Simulation summary

chalcopyrite CdSnP2, gap: HSE06, wavelength: 589, thickness: 500; r2SCAN with independent particles and HSE06's gap, where absorption reaches 1 per μm; E(α = 1 μm⁻¹) 1.26 eV
ScCuBe4 in Cmmm; r2SCAN, harmonic; min. optical phonon freq. at Γ (DFT-r2SCAN, neg. if imag.) 188 cm⁻¹; r2SCAN maximum zone-center phonon frequency without the nonanalytic correction 671 cm⁻¹; lowest r2SCAN vibrational frequency among modes that double the unit cell (negative for an imaginary mode) 117 cm⁻¹; frequency of the most unstable phonon mode from r2SCAN (negative, or 0 if all modes are stable) 0 cm⁻¹; maximum phonon wavenumber at the r2SCAN level 702 cm⁻¹; mean vibrational frequency from the r²SCAN functional 380 cm⁻¹